DFT results

When the gas-phase reaction LaCp3 + HF → LaCp2F + CpH is calculated with transition-state theory on ωB97M(2)//PBE0-D3(BJ) (remark: not checked against measurements; the saddle lies below the separated products; the reactants first form a complex; the barrier from the reactants' complex may be much higher), the log10 of the rate per molecule in s⁻¹ under 100 Pa of the co-reactant (200 °C) is 4.6, the log10 of the rate per molecule in s⁻¹ under 100 Pa of the co-reactant (300 °C) is 4.4 and the log10 of the rate per molecule in s⁻¹ under 100 Pa of the co-reactant (400 °C) is 4.3.